amorphous indium gallium zinc oxide with an atomic ratio of In:Ga:Zn = 3:1:1, In atom (bonded to 5 O; to 6 O without the defect; 3.95 Å from the defect) at interstitial H (charge -1; as a hydroxyl; nearest metals In at 2.7 Å, In at 2.8 Å, In at 2.9 Å, In at 3.0 Å and Zn at 3.1 Å) | LAK on r²SCAN geometries (remark: such values missed their lab check, which had only other elements; a learned potential made the glass; metals trap two of the electrons, and in HSE06 such forms are almost never as stable as charge +1; includes a lasting rearrangement of the glass) | quadrupole coupling constant C_Q of ¹¹⁵In 156 MHz
amorphous InGaZnO4 (a-InGaZnO4), In atom (with a share of the trapped electrons; neighbours O at 2.09, 2.19, 2.24, 2.42 and 2.45 Å; nearest metal Zn at 2.76 Å; 4.7 Å from the defect) at interstitial H (charge -1; as a hydroxyl; nearest metals Zn at 2.4 Å, Ga at 2.5 Å, Ga at 2.7 Å, Zn at 2.9 Å and Zn at 2.9 Å) | HSE06 on r²SCAN geometries (remark: such values missed their lab check, which had only other elements; a learned potential made the glass; it may ionize in a larger cell; metals trap two of the electrons, and in HSE06 such forms are almost never as stable as charge +1; the sign means little, as η is near 1) | quadrupole coupling constant C_Q of ¹¹⁵In -134 MHz | quadrupolar asymmetry 0.96